| crystal | case | functional | bond distance R(Sc–Cl) [Å] | Sc–O(hydroxide) bond distance [Å] | shortest scandium–water bond length [Å] | largest Sc–O<sub>w</sub> bond distance [Å] |
|---|---|---|---|---|---|---|
| ScCl(OH)(H<sub>2</sub>O)<sub>4</sub>⁺ (aq) | octahedral, singlet | B3LYP-D4/C-PCM with no outer waters | 2.438 | 1.916 | 2.185 | 2.249 |